Sr$_2$AgZn$_3$Si$_4$ (P-4m2) by r²SCAN => plasma frequency 4.60 eV, rms Fermi velocity 7.10 ×10⁵ m/s, resistivity times mean free path 18.8 ×10⁻¹⁶ Ω m², lowest plasma frequency 2.20 eV, highest plasma frequency 5.42 eV, resistivity times mean free path along best axis 13.9 ×10⁻¹⁶ Ω m²
Zr$_2$CoAs (Amm2) by r²SCAN => plasma frequency 1.71 eV, rms Fermi velocity 2.14 ×10⁵ m/s, resistivity times mean free path 38.9 ×10⁻¹⁶ Ω m², lowest plasma frequency 1.53 eV, highest plasma frequency 2.00 eV, resistivity times mean free path along best axis 29.1 ×10⁻¹⁶ Ω m²
LaY$_2$Al (Amm2) by r²SCAN => plasma frequency 2.71 eV, rms Fermi velocity 2.76 ×10⁵ m/s, resistivity times mean free path 19.9 ×10⁻¹⁶ Ω m², lowest plasma frequency 2.38 eV, highest plasma frequency 2.98 eV, resistivity times mean free path along best axis 18.0 ×10⁻¹⁶ Ω m²
SrAgZnGe$_2$ (I-4m2) by r²SCAN => plasma frequency 4.64 eV, rms Fermi velocity 8.91 ×10⁵ m/s, resistivity times mean free path 20.8 ×10⁻¹⁶ Ω m², lowest plasma frequency 4.32 eV, highest plasma frequency 4.79 eV, resistivity times mean free path along best axis 20.0 ×10⁻¹⁶ Ω m²
BaSr$_5$Au$_6$ (Cmmm) by r²SCAN => plasma frequency 4.88 eV, rms Fermi velocity 6.18 ×10⁵ m/s, resistivity times mean free path 13.5 ×10⁻¹⁶ Ω m², lowest plasma frequency 4.77 eV, highest plasma frequency 5.05 eV, resistivity times mean free path along best axis 12.9 ×10⁻¹⁶ Ω m²
Ba$_2$Cr$_2$OSe$_2$F$_2$ (I4/mmm) by r²SCAN => plasma frequency 0.42 eV, rms Fermi velocity 1.36 ×10⁵ m/s, resistivity times mean free path 425 ×10⁻¹⁶ Ω m², lowest plasma frequency 0.02 eV, highest plasma frequency 0.52 eV, resistivity times mean free path along best axis 284 ×10⁻¹⁶ Ω m²
La$_2$Rh$_4$CuSb$_3$ (P-4m2) by r²SCAN => plasma frequency 2.94 eV, rms Fermi velocity 4.02 ×10⁵ m/s, resistivity times mean free path 24.6 ×10⁻¹⁶ Ω m², lowest plasma frequency 2.07 eV, highest plasma frequency 3.30 eV, resistivity times mean free path along best axis 19.1 ×10⁻¹⁶ Ω m²
Sc2Ag3Zn4 (P-3m1) by r²SCAN => plasma frequency 4.05 eV, rms Fermi velocity 5.74 ×10⁵ m/s, resistivity times mean free path 18.3 ×10⁻¹⁶ Ω m², lowest plasma frequency 3.68 eV, highest plasma frequency 4.22 eV, resistivity times mean free path along best axis 16.6 ×10⁻¹⁶ Ω m²
Mg$_2$HfNi$_9$ (R-3m) by r²SCAN => plasma frequency 3.34 eV, rms Fermi velocity 2.71 ×10⁵ m/s, resistivity times mean free path 13.6 ×10⁻¹⁶ Ω m², lowest plasma frequency 2.89 eV, highest plasma frequency 3.54 eV, resistivity times mean free path along best axis 12.7 ×10⁻¹⁶ Ω m²
VPtGa (P2$_1$/m) by r²SCAN => plasma frequency 4.47 eV, rms Fermi velocity 5.05 ×10⁵ m/s, resistivity times mean free path 13.7 ×10⁻¹⁶ Ω m², lowest plasma frequency 3.07 eV, highest plasma frequency 5.35 eV, resistivity times mean free path along best axis 10.0 ×10⁻¹⁶ Ω m²
Ba$_6$Au$_3$Br$_2$ (C2/m) by r²SCAN => plasma frequency 1.51 eV, rms Fermi velocity 2.59 ×10⁵ m/s, resistivity times mean free path 58.5 ×10⁻¹⁶ Ω m², lowest plasma frequency 1.29 eV, highest plasma frequency 1.75 eV, resistivity times mean free path along best axis 43.1 ×10⁻¹⁶ Ω m²
Hf$_2$AlSi (Amm2) by r²SCAN => plasma frequency 4.30 eV, rms Fermi velocity 5.25 ×10⁵ m/s, resistivity times mean free path 14.6 ×10⁻¹⁶ Ω m², lowest plasma frequency 3.73 eV, highest plasma frequency 4.95 eV, resistivity times mean free path along best axis 11.3 ×10⁻¹⁶ Ω m²
Y$_2$MnGa$_8$ (P4/mmm) by r²SCAN => plasma frequency 3.54 eV, rms Fermi velocity 5.23 ×10⁵ m/s, resistivity times mean free path 22.4 ×10⁻¹⁶ Ω m², lowest plasma frequency 3.35 eV, highest plasma frequency 3.89 eV, resistivity times mean free path along best axis 18.9 ×10⁻¹⁶ Ω m²
Ti4Ta2In3N3 (C2/c) by r²SCAN => plasma frequency 3.22 eV, rms Fermi velocity 3.52 ×10⁵ m/s, resistivity times mean free path 18.5 ×10⁻¹⁶ Ω m², lowest plasma frequency 2.29 eV, highest plasma frequency 3.60 eV, resistivity times mean free path along best axis 15.2 ×10⁻¹⁶ Ω m²
La2Rh6SnB (R-3m) by r²SCAN => plasma frequency 3.13 eV, rms Fermi velocity 3.28 ×10⁵ m/s, resistivity times mean free path 18.3 ×10⁻¹⁶ Ω m², lowest plasma frequency 2.52 eV, highest plasma frequency 3.39 eV, resistivity times mean free path along best axis 16.2 ×10⁻¹⁶ Ω m²
CaLa$_2$ScSe$_4$ (P2/m) by r2SCAN+rVV10 => plasma frequency 3.97 eV, rms Fermi velocity 5.56 ×10⁵ m/s, resistivity times mean free path 18.4 ×10⁻¹⁶ Ω m², lowest plasma frequency 3.83 eV, highest plasma frequency 4.06 eV, resistivity times mean free path along best axis 17.9 ×10⁻¹⁶ Ω m²
Zr2Mn3Si (P63/mmc) by r²SCAN => plasma frequency 1.56 eV, rms Fermi velocity 1.61 ×10⁵ m/s, resistivity times mean free path 35.7 ×10⁻¹⁶ Ω m², lowest plasma frequency 1.38 eV, highest plasma frequency 1.85 eV, resistivity times mean free path along best axis 26.7 ×10⁻¹⁶ Ω m²
ZrMn$_6$Ga$_6$ (Imm2) by r²SCAN => plasma frequency 1.58 eV, rms Fermi velocity 2.01 ×10⁵ m/s, resistivity times mean free path 42.9 ×10⁻¹⁶ Ω m², lowest plasma frequency 1.28 eV, highest plasma frequency 1.82 eV, resistivity times mean free path along best axis 34.7 ×10⁻¹⁶ Ω m²
Ti$_8$WBi$_2$ (C2/m) by r²SCAN => plasma frequency 1.21 eV, rms Fermi velocity 1.55 ×10⁵ m/s, resistivity times mean free path 58.4 ×10⁻¹⁶ Ω m², lowest plasma frequency 0.97 eV, highest plasma frequency 1.45 eV, resistivity times mean free path along best axis 46.9 ×10⁻¹⁶ Ω m²
V$_4$MnFe$_3$ (P4/mmm) by r²SCAN => plasma frequency 4.00 eV, rms Fermi velocity 3.87 ×10⁵ m/s, resistivity times mean free path 13.0 ×10⁻¹⁶ Ω m², lowest plasma frequency 2.95 eV, highest plasma frequency 4.43 eV, resistivity times mean free path along best axis 10.9 ×10⁻¹⁶ Ω m²
Y$_2$Fe$_2$Al$_2$C (C2/m) by r²SCAN => plasma frequency 2.38 eV, rms Fermi velocity 3.08 ×10⁵ m/s, resistivity times mean free path 28.0 ×10⁻¹⁶ Ω m², lowest plasma frequency 1.15 eV, highest plasma frequency 3.34 eV, resistivity times mean free path along best axis 14.8 ×10⁻¹⁶ Ω m²
BaRh$_4$Ge$_6$ (I-42m) by r²SCAN => plasma frequency 2.63 eV, rms Fermi velocity 4.36 ×10⁵ m/s, resistivity times mean free path 35.6 ×10⁻¹⁶ Ω m², lowest plasma frequency 1.13 eV, highest plasma frequency 3.12 eV, resistivity times mean free path along best axis 25.9 ×10⁻¹⁶ Ω m²
Y2RuGe (P21/m) by r²SCAN => plasma frequency 1.83 eV, rms Fermi velocity 2.51 ×10⁵ m/s, resistivity times mean free path 40.6 ×10⁻¹⁶ Ω m², lowest plasma frequency 1.37 eV, highest plasma frequency 2.15 eV, resistivity times mean free path along best axis 32.8 ×10⁻¹⁶ Ω m²
LuCoSn (Pnma) by r²SCAN => plasma frequency 1.66 eV, rms Fermi velocity 1.95 ×10⁵ m/s, resistivity times mean free path 37.9 ×10⁻¹⁶ Ω m², lowest plasma frequency 1.55 eV, highest plasma frequency 1.76 eV, resistivity times mean free path along best axis 37.2 ×10⁻¹⁶ Ω m²
Ti$_8$Al$_4$CO$_3$ (P-3m1) by r²SCAN => plasma frequency 2.47 eV, rms Fermi velocity 2.28 ×10⁵ m/s, resistivity times mean free path 20.3 ×10⁻¹⁶ Ω m², lowest plasma frequency 1.19 eV, highest plasma frequency 2.91 eV, resistivity times mean free path along best axis 14.7 ×10⁻¹⁶ Ω m²
La$_4$YSe$_5$ (I4/m) by r2SCAN+rVV10 => plasma frequency 4.75 eV, rms Fermi velocity 6.15 ×10⁵ m/s, resistivity times mean free path 14.6 ×10⁻¹⁶ Ω m², lowest plasma frequency 4.62 eV, highest plasma frequency 5.01 eV, resistivity times mean free path along best axis 13.3 ×10⁻¹⁶ Ω m²
La$_4$Ag$_3$Au$_2$ (P-3m1) by r²SCAN => plasma frequency 3.23 eV, rms Fermi velocity 3.86 ×10⁵ m/s, resistivity times mean free path 19.4 ×10⁻¹⁶ Ω m², lowest plasma frequency 2.70 eV, highest plasma frequency 3.47 eV, resistivity times mean free path along best axis 17.2 ×10⁻¹⁶ Ω m²
WNi$_2$Rh$_6$ (C2/m) by r²SCAN => plasma frequency 3.99 eV, rms Fermi velocity 2.86 ×10⁵ m/s, resistivity times mean free path 9.67 ×10⁻¹⁶ Ω m², lowest plasma frequency 3.84 eV, highest plasma frequency 4.14 eV, resistivity times mean free path along best axis 9.10 ×10⁻¹⁶ Ω m²
Pd$_4$Ag$_3$Al (I4/mmm) by r²SCAN => plasma frequency 5.40 eV, rms Fermi velocity 8.29 ×10⁵ m/s, resistivity times mean free path 15.1 ×10⁻¹⁶ Ω m², lowest plasma frequency 5.16 eV, highest plasma frequency 5.85 eV, resistivity times mean free path along best axis 12.9 ×10⁻¹⁶ Ω m²
Ti$_2$Se$_3$ (C2/c) by r²SCAN => plasma frequency 1.48 eV, rms Fermi velocity 2.22 ×10⁵ m/s, resistivity times mean free path 54.1 ×10⁻¹⁶ Ω m², lowest plasma frequency 1.18 eV, highest plasma frequency 1.77 eV, resistivity times mean free path along best axis 37.6 ×10⁻¹⁶ Ω m²
Sr$_2$AgAuBi$_2$ (P3m1) by r2SCAN+rVV10 => plasma frequency 0.90 eV, rms Fermi velocity 5.10 ×10⁵ m/s, resistivity times mean free path 342 ×10⁻¹⁶ Ω m², lowest plasma frequency 0.42 eV, highest plasma frequency 1.07 eV, resistivity times mean free path along best axis 260 ×10⁻¹⁶ Ω m²
CaPd$_{12}$Sn$_3$ (P4/mmm) by r²SCAN => plasma frequency 2.54 eV, rms Fermi velocity 3.07 ×10⁵ m/s, resistivity times mean free path 27.3 ×10⁻¹⁶ Ω m², lowest plasma frequency 2.14 eV, highest plasma frequency 2.72 eV, resistivity times mean free path along best axis 25.0 ×10⁻¹⁶ Ω m²